We ran r2SCAN+U, with PBEsol+U's ε∞ on the manganese indium tungsten selenide Mn2InW3Se8 in #8 and found that its highest vibration at Γ, with the longitudinal shift is 242 cm⁻¹ and its largest principal refractive index is 2.79.
When monoclinic gadolinium oxyorthosilicate is calculated with r2SCAN, with HSE06's ε∞, the highest vibration at Γ, with the longitudinal shift is 1053 cm⁻¹.
When the iron vanadium molybdenum oxide FeVMoO7 in #2 is calculated with r2SCAN+U, with HSE06's ε∞, the highest vibration at Γ, with the longitudinal shift is 1043 cm⁻¹ and the largest principal refractive index is 2.06.
We ran r2SCAN+U, with HSE06's ε∞ on Ba2NiWO6 (barium nickel tungstate) in #225 and found that its highest vibration at Γ, with the longitudinal shift is 814 cm⁻¹.
When Gd2MoO6 in I41/acd is calculated with r2SCAN+U, with HSE06's ε∞, the highest vibration at Γ, with the longitudinal shift is 922 cm⁻¹ and the static birefringence is 0.549.
We ran r2SCAN, with HSE06's ε∞ on Mn3PaO6 in P1 and found that its highest vibration at Γ, with the longitudinal shift is 686 cm⁻¹.
We ran r2SCAN+U, with HSE06's ε∞ on Mg3FeO4 in Pm-3m and found that its highest vibration at Γ, with the longitudinal shift is 702 cm⁻¹.
When double perovskite Ba2NiMoO6 in Fm-3m is calculated with r2SCAN+U, with HSE06's ε∞, the highest vibration at Γ, with the longitudinal shift is 778 cm⁻¹ and the largest principal refractive index is 2.21.